tetragonal GeP (space group I4mm), (110) surface, 12.5 Å film
functional: DFT-HSE06
remark: doubtful: it includes the strain energy of another functional's geometry
γ_surf: 0.60 J/m2

Ti2NbVO8 (space group Imm2), (010) surface, 9.8 Å film
functional: DFT-PBEsol
γ_surf: 0.65 J/m2

tetragonal Cs5AgBr4 (space group I4/mmm), (110) face, 14.5 Å thick film
functional: TM
remark: doubtful: it includes the strain energy of another functional's geometry
γ_surf: 0.11 J/m2

tetragonal YNbSi (space group I4/mmm), (100) face, 3.9 Å thick film
functional: HISS
remark: doubtful: it includes the strain energy of another functional's geometry
γ_surf: 1.91 J/m2

monoclinic Ba2ZnSn (space group P21/m), (010) face, 9.6 Å thick film
functional: r2SCAN+SOC
remark: doubtful: it includes the strain energy of another functional's geometry
γ_surf: 0.56 J/m2

tetragonal Ru3GeSi2 (space group P4/mmm), (110) face, 8.3 Å thick film
functional: DFT-PBEsol
γ_surf: 1.79 J/m2

ScTiIrNi (space group F-43m), (110) surface, 6.6 Å film
functional: DFT-HSE06
remark: doubtful: it includes the strain energy of another functional's geometry
γ_surf: 1.63 J/m2

orthorhombic HfZr3N2 (space group Amm2), (010) face, 15.2 Å thick film
functional: MACE-MPA-0 (machine-learned potential)
γ_surf: 1.93 J/m2

tetragonal AuGeP2 (space group I-42d), (110) face, 3.9 Å thick film
functional: r2SCAN+SOC
remark: doubtful: it includes the strain energy of another functional's geometry
γ_surf: 0.65 J/m2

monoclinic CsCu2Cl2I (space group P21/m), (100) face, 7.1 Å thick film
functional: HSE12s
remark: doubtful: it includes the strain energy of another functional's geometry
γ_surf: 0.11 J/m2

orthorhombic IrRh (space group Pmmn), (110) face, 6.6 Å thick film
functional: DFT-PBEsol
γ_surf: 2.59 J/m2

tetragonal Pd5Ni (space group P4/mmm), (110) face, 7.7 Å thick film
functional: BEEF-vdW
remark: doubtful: it includes the strain energy of another functional's geometry
γ_surf: 1.52 J/m2

cubic TaNbVW (space group F-43m), (110) face, 6.7 Å thick film
functional: DFT-r2SCAN
γ_surf: 2.75 J/m2

orthorhombic rubidium difluoroiodate (space group Pca21), (100) face, 12.7 Å thick film
functional: SevenNet-0 (machine-learned potential)
γ_surf: 0.18 J/m2

Ca2Rh2Sb (space group C2/c), (100) surface, 14.4 Å film
functional: optPBE-vdW
remark: doubtful: it includes the strain energy of another functional's geometry
γ_surf: 1.17 J/m2

TiAu2Cu (space group P4/mmm), (110) surface, 4.2 Å film
functional: PET-OMat-S (machine-learned potential)
γ_surf: 1.27 J/m2